Compound & Symmetry & System & Theory & Remark & Result & observed \\
\hline
orthorhombic Y$_{4}$Pt$_{3}$Ga & Pmm2, no. 25 & biaxially strained by -2% in the (001) plane & HISS+SOC & - & density of states within about 0.2 eV of the Fermi energy 0.572 states/eV per atom; energy relative to the unstrained structure 7.615 meV/atom; mean in-plane stress (negative in compression) -2.641 GPa & - \\
TiV2SSe5 & P3m1 & - & rev-vdW-DF2 & - & density of states within about 0.2 eV of the Fermi energy 0.497 states/eV per atom; spin polarisation of the electronic states near the Fermi level 2.99 %; maximum atom-resolved spin moment 0.843 Bohr magnetons & - \\
tetragonal Nb$_{6}$MoPd & I4/mmm, no. 139 & biaxially strained by -1% in the (110) plane & DFT-PBEsol & - & density of states within about 0.2 eV of the Fermi energy 0.771 states/eV per atom; energy relative to the unstrained structure 3.128 meV/atom; mean in-plane stress (negative in compression) -2.709 GPa & - \\
monoclinic AgCu$_{3}$ & C2/m, no. 12 & biaxially strained by +1.2% in the (001) plane & DFT (LDA) & - & density of states within about 0.2 eV of the Fermi energy 0.308 states/eV per atom; Fermi-surface average of v$_{F}$ 9.920 10⁵ m/s; energy relative to the unstrained structure 1.075 meV/atom; mean in-plane stress (negative in compression) 0.932 GPa & - \\
orthorhombic Ag$_{2}$GeSiTe$_{4}$ & Fmm2, no. 42 & - & DFT-PBEsol & - & density of states within about 0.2 eV of the Fermi energy 0.060 states/eV per atom & - \\
tetragonal Mg$_{4}$Pd$_{3}$In & P4/mmm, no. 123 & under uniaxial strain of +1.2% in the [001] direction & rSCAN & - & density of states within about 0.2 eV of the Fermi energy 0.314 states/eV per atom & - \\
tetragonal MnRh$_{5}$Cu$_{2}$ & I4/mmm, no. 139 & - & DFT-PBEsol & - & density of states within about 0.2 eV of the Fermi energy 0.969 states/eV per atom; spin polarisation of the electronic states near the Fermi level 24.58 %; Hill-averaged shear modulus G$_{H}$ 120.1 GPa; Hill-averaged Young's modulus 307.6 GPa; elastic stiffness coefficient c$_{11}$ 368.9 GPa; elastic stiffness coefficient c$_{12}$ 168.8 GPa & - \\
rhombohedral Rh$_{3}$Ni$_{2}$ & R$\bar{3}$m, no. 166 & - & optPBE-vdW & - & density of states within about 0.2 eV of the Fermi energy 1.756 states/eV per atom; spin polarisation of the electronic states near the Fermi level -22.44 %; maximum atom-resolved spin moment 0.543 Bohr magnetons & - \\
γ-TiAl & P4/mmm & - & SG4 & - & density of states within about 0.2 eV of the Fermi energy 0.910 states/eV per atom; Fermi-surface average of v$_{F}$ 3.689 10⁵ m/s; Hill-averaged shear modulus G$_{H}$ 71.10 GPa; Hill-averaged Young's modulus 178.1 GPa; elastic stiffness coefficient c$_{11}$ 205.8 GPa; elastic stiffness coefficient c$_{12}$ 63.22 GPa & TiAl (L1_0 (gamma), P4/mmm): Young's modulus 176.9 GPa (polycrystal, 298 K, single-phase, composition off-stoichiometric, as extruded, tensile test); TiAl (γ, P4/mmm): shear modulus 70.1 GPa \\
ScPd2Al3 & P6/mmm & - & WC & - & density of states within about 0.2 eV of the Fermi energy 0.432 states/eV per atom & - \\
tetragonal U$_{2}$W & I4/mmm, no. 139 & - & HSE03 & - & density of states within about 0.2 eV of the Fermi energy 1.641 states/eV per atom; Fermi-surface average of v$_{F}$ 2.901 10⁵ m/s & - \\
tetragonal HgSnBi & I4mm, no. 107 & in the InSnBi lattice & DFT-HSE06 & - & density of states within about 0.2 eV of the Fermi energy 0.450 states/eV per atom; Fermi-surface average of v$_{F}$ 11.67 10⁵ m/s & - \\
AgPd2Zn & Fm-3m & on the lattice of MgPd2Zn & SCAN & - & density of states within about 0.2 eV of the Fermi energy 0.187 states/eV per atom; Fermi-surface average of v$_{F}$ 9.599 10⁵ m/s & - \\
tetragonal LaAu$_{4}$In$_{3}$ & P4/mmm, no. 123 & - & WC & - & density of states within about 0.2 eV of the Fermi energy 0.494 states/eV per atom & - \\
orthorhombic SrCd$_{2}$Pt & Cmcm, no. 63 & - & v2-sregTM & - & density of states within about 0.2 eV of the Fermi energy 0.488 states/eV per atom & - \\
rhombohedral TmTlTe$_{2}$ & R$\bar{3}$m, no. 166 & - & DFT (LDA) & not the ground state & density of states within about 0.2 eV of the Fermi energy 4.022 states/eV per atom; Fermi-surface average of v$_{F}$ 0.564 10⁵ m/s; spin polarisation of the electronic states near the Fermi level -89.74 %; maximum atom-resolved spin moment 1.431 Bohr magnetons & - \\
Ta4V5 & I4/mmm & - & DFT-r2SCAN & doubtful: the cells may be in different spin or electronic states, so their differences needn't come from the stated change & density of states within about 0.2 eV of the Fermi energy 1.535 states/eV per atom & - \\
PbSnBi2 & Fm-3m & - & N12-SX & - & density of states within about 0.2 eV of the Fermi energy 0.660 states/eV per atom; Fermi-surface average of v$_{F}$ 10.54 10⁵ m/s & - \\
tetragonal HgZr$_{2}$Mo & P4/mmm, no. 123 & - & DFT-r2SCAN & - & density of states within about 0.2 eV of the Fermi energy 0.763 states/eV per atom; Fermi-surface average of v$_{F}$ 3.940 10⁵ m/s & - \\
rhombohedral Ni$_{2}$Se$_{3}$ & R$\bar{3}$, no. 148 & biaxially strained by -0.5% in the (0001) plane & WC & - & density of states within about 0.2 eV of the Fermi energy 0.603 states/eV per atom & - \\
monoclinic TaNb$_{4}$TiC$_{3}$ & Cm, no. 8 & - & DFT-HSE06 & - & density of states within about 0.2 eV of the Fermi energy 0.249 states/eV per atom & - \\
antiperovskite Sc3InN & Pm-3m & - & MN15-L & - & density of states within about 0.2 eV of the Fermi energy 0.470 states/eV per atom & - \\
tetragonal MgLaAgSi$_{2}$ & I$\bar{4}$m2, no. 119 & - & r²SCAN-L & - & density of states within about 0.2 eV of the Fermi energy 0.471 states/eV per atom & - \\
trigonal Re$_{3}$Se$_{2}$Te$_{4}$ & P3m1, no. 156 & - & DFT (LDA) & - & density of states within about 0.2 eV of the Fermi energy 0.934 states/eV per atom & - \\
monoclinic CGeSi$_{3}$ & C2/m, no. 12 & external pressure of 16 GPa & BLYP & - & density of states within about 0.2 eV of the Fermi energy 0.215 states/eV per atom & - \\
ZrMnZn3Hg & R3m & - & DFT-PBEsol & - & density of states within about 0.2 eV of the Fermi energy 0.452 states/eV per atom; spin polarisation of the electronic states near the Fermi level -33.10 %; maximum atom-resolved spin moment 2.647 Bohr magnetons & - \\
SnSeTe & C2/m & -0.5% biaxial strain in the (100) plane & DFT (LDA) & doubtful: the average over energy may be far from the value at the Fermi level itself, and can even change the other way & density of states within about 0.2 eV of the Fermi energy 0.408 states/eV per atom & - \\
Hf2Mo2C3 & R-3m & - & MVS & - & density of states within about 0.2 eV of the Fermi energy 0.528 states/eV per atom & - \\
orthorhombic ScSi & Pnma, no. 62 & - & r²SCAN+SOC & - & density of states within about 0.2 eV of the Fermi energy 0.458 states/eV per atom & - \\
orthorhombic Mo$_{2}$Co$_{3}$Si$_{4}$ & Imm2, no. 44 & biaxially strained by +2.4% in the (001) plane & DFT-r2SCAN & - & density of states within about 0.2 eV of the Fermi energy 0.728 states/eV per atom; mean in-plane stress (negative in compression) 7.925 GPa & - \\
GeSe & P63/mmc & -1.2% biaxial strain in the (10-10) plane & SCAN & - & density of states within about 0.2 eV of the Fermi energy 0.159 states/eV per atom; Fermi-surface average of v$_{F}$ 4.211 10⁵ m/s & - \\
orthorhombic Ti$_{2}$TaNi & Ama2, no. 40 & - & DFT-PBEsol & - & density of states within about 0.2 eV of the Fermi energy 0.943 states/eV per atom & - \\